Computed values

Q: What does DFT (PBEsol) give for the (0001) facet of corundum-type Ti2O3 [R-3c, No. 167] (d_slab = 6.9 Å)?
A: The N(E) within ~0.2 eV of E_F is 1.207 states/eV per atom.

Task: estimate the DFT (r2SCAN) result for Mg2SSe [P-4m2].
Answer: lattice parameter a 4.100 Å and lattice parameter c 5.788 Å